Calculated properties

Compound, Space group, System, Functional, Remark, Result
orthorhombic LaCoSi2, Cmcm, -, r2SCAN, -, mean density of states in a window of roughly ±0.2 eV centred on EF 0.479 states/eV per atom; spin polarization near EF 13.22 %; highest spin moment of any atom 0.830 Bohr magnetons
orthorhombic Pt4ZnCuAl2, Cmmm, -, HSEsol, -, Debye temperature from elastic constants 348.2 K
NiAs-type magnesium telluride, -, +1.5% (11-20) biaxial strain, r2SCAN, -, "lowest zone-center optical phonon frequency (negative if imaginary) 87.76 cm⁻¹; relative permittivity εr (electronic contribution, averaged over directions) 7.581; polarization-averaged long-wavelength refractive index 2.753"
tetragonal LuSc2InN4, P4/mmm, -, r2SCAN, -, V/N 12.3 Å³/atom
orthorhombic Sr2CuAgF8, Fmmm, -, r2SCAN+D3(BJ), -, net magnetization 0.17 μB per atom
tetragonal Zn2GeSiP4, I-42m, in the Zn2GeSiAs4 lattice, r2SCAN, -, avg. NN distance rNN 2.395 Å; average distance from the P site to its 4 nearest neighbors 2.426 Å
trigonal Na2Mg2Si2O7, P-31m, -, evGW@r2SCAN, -, computed Eg 7.89 eV
hexagonal rhodium monoboride (RhB), P-6m2, -, PBEsol, without LO-TO splitting, highest-frequency Γ mode without LO–TO splitting 530 cm⁻¹
hexagonal ZrRuGa, P-62m, -, PBEsol, -, C33 243.2 GPa; C44 123.5 GPa; VRH Poisson's ratio 0.280; longitudinal sound velocity vl (polycrystalline) 5.877 km s⁻¹; transverse sound velocity vt of the polycrystalline aggregate 3.251 km s⁻¹; Debye temperature from elastic constants 426.8 K
L12 NbRu3, -, uniaxial strain ∥ [001]: +2%, HSE06, -, mean density of states in a window of roughly ±0.2 eV centred on EF 0.899 states/eV per atom; mean Fermi velocity ⟨vF⟩ 5.906 10⁵ m/s; E(ε) − E(0) 4.711 meV/atom; uniaxial tensile stress (negative in compression) 5.154 GPa
orthorhombic CaAg2GeS4, I222, -, DD-r2SCANH, -, computed direct band gap 1.887 eV
Li2HfCl6, R-3, -3% uniaxial strain along [11-20], r2SCAN+D3(BJ), without LO-TO splitting, highest-frequency Γ mode without LO–TO splitting 343 cm⁻¹
tetragonal Ir5Au, P4/mmm, -, PET-OMat-S (machine-learned potential), -, formation energy 0.13 eV atom⁻¹
orthorhombic W4Mo, Fmmm, uniaxial strain ∥ [010]: +1.6%, HSE06, -, V/N 15.9 Å³/atom
orthorhombic K2VBr3F, Immm, in the K2VCl3F lattice, PBEsol, -, mean density of states in a window of roughly ±0.2 eV centred on EF 0.221 states/eV per atom; spin polarization near EF 100 %; highest spin moment of any atom 2.248 Bohr magnetons
rhombohedral AcRhH6, R-3m, "-3% biaxial strain in (0001), no Poisson relaxation", r2SCAN, -, lowest zone-center optical phonon frequency (negative if imaginary) 99.65 cm⁻¹
hexagonal Ca3AlAsO3, P63/mmc, -, LDA, -, CBM effective mass 0.16 m_0
cubic Ca3GaO, Pm-3m, -, WC, -, mean density of states in a window of roughly ±0.2 eV centred on EF 0.733 states/eV per atom
tetragonal AgAlSiSe4, I-4, -, TASK, -, harmonic average of the effective mass of holes over crystal directions 1.260 m_0
trigonal YScAlN3, P3m1, uniaxial strain ∥ [1-100]: +0.8%, rev-vdW-DF2, -, V/N 11.4 Å³/atom
Ge3Ga3Sb3SeS2, P31m, -2% uniaxial strain along [11-20], MACE-MPA-0+D3(BJ) (machine-learned potential), -, V/N 26.4 Å³/atom
monoclinic strontium diphosphate (Sr2P2O7), C2/m, -, DD-RSH-CAM, -, computed direct band gap 9.598 eV
Mg3ZnSi2O8, P-3m1, -, PET-OMat-S+D3(BJ) (machine-learned potential), -, incompressibility 126 GPa
CaAg2SiS3Se, P1, -, r2SCAN, -, mass density 4.300 g/cm^3; avg. NN distance rNN 2.336 Å; cell length a 6.070 Å; unit-cell edge length b 6.074 Å; cell parameter along the c axis 6.115 Å; average distance from the Ca site to its 8 nearest neighbors 3.163 Å